Simulation summary

PBEsol run on In_6 on β-Mo2N-structured tetragonal W2N(001), bare surface, most stable three-dimensional or standing geometry (remark: the surface is metastable, as it has a lower form) finished: minimum intra-cluster In-In bond length = 2.85 Å, shortest distance to a surface N atom = 2.57 Å, Bader net charge on the supported cluster (positive = electron-deficient) = 0.13 e, cluster net spin magnetic moment from Hirshfeld analysis = 0.0 μB, adhesion energy relative to the free cluster frozen in its supported geometry (positive = bound) = 11.72 eV
r2SCAN on r2SCAN+rVV10 geometries run on (111)-oriented silicon with its outermost atoms capped 1:1 by CH3, O atom (in CO2; bonded to C) of reacted CO2 (turned into C2H3O2 (with CH3 from the slab, on Si)), surface concentration Γ = 0.87 nm⁻² (remark: other products may be lower; less sure, as electrons probably drifted into a level that the hole pulls down) finished: Bader charge on O in the core-hole state, including the charge of the hole = -0.70 e, adsorbate Bader electron gain in the core-hole state (overstates charge transfer) = 0.56
CCSD(T)//ωB97X-D3(BJ) run on the gas-phase dissociative electron attachment e⁻ + GeBr2I → GeBrI⁻ + Br (remark: not checked against measurements) finished: thermodynamic threshold energy at 0 K = -0.25 eV
r2SCAN-D4//PBE0-D3(BJ) run on the gas-phase reaction TaI4 → TaI3 + I (remark: not checked against measurements) finished: enthalpy of reaction at 298 K = 300.8 kJ/mol
r2SCAN+rVV10 run on a shorted capacitor of wurtzite AlN (0001) between CoAl(110) electrodes, 8 cation planes thick, CsCl-type CoAl strained to fit the film, abrupt single-domain model, planes counted from the interface that the polarization points away from (remark: not checked against measurements) finished: electronic density of states D(EF) in cation layer 7 = 0.0041 per eV per cation, electronic density of states D(EF) in cation layer 8 = 0.022 per eV per cation
ωB97M-V/C-PCM//B3LYP-D4 with no outer waters and a literature proton hydration energy run on the aqueous equilibrium [PdCl3(H2O)]⁻ ⇌ [PdCl3(OH)]²⁻ + H⁺ (remark: the same calculation in ωB97M-V/SMD missed its lab check) finished: acid dissociation exponent at 25 °C = 9.6
rev-vdW-DF2 run on process 1/4 Nb4F20 (solid) → NbF5 (gas), molecular solid crystallizing in C2/m, primitive cell containing 1 formula unit (remark: this method missed its lab check on differences between like compounds) finished: ΔE_ZPE (gas minus crystal) = -2.9 kJ/mol
HSE06-D3(BJ)//r2SCAN+rVV10 run on low-cristobalite SiO2(101) carrying 4.9 single silanol (≡Si–OH) sites per nm², etch step (*O)3Si(CH3) + H2O(g) → (*O)2Si(CH3)(OH) + *OH (H2O breaking the Si-O back bond), periodic slab with a lateral area of 1.63 nm² (remark: not checked against measurements) finished: binding energy of the reactant to the surface (negative if bound) = -0.57 eV, product energy minus the sum of the isolated reactant energies = 0.01 eV, energy change on forming the product from the separated reactants at the most favourable site identified = -0.07 eV